Simulation summary

* (100)-oriented Si0.5Ge0.5 (2×1 surface reconstruction, termination of 1 Cl/dimer atom), recoil ejection of GeCl from the surface, kick along the outward normal to the group GeCl as a whole, which has 1 Ge-Ge and 2 Ge-Si bonds to the surface and whose Ge lies 2.07 Å below the highest atom, 1.22 nm² cell at 0 K: r²SCAN length of its Ge-Ge bond to the surface (before the kick) 2.44 Å, mean length of its Ge-Si bonds to the surface (before the kick) 2.44 Å, Ge-Cl bond length within the group (before the kick) 2.17 Å, sum of Bader charges over the group's atoms prior to recoil -0.20 e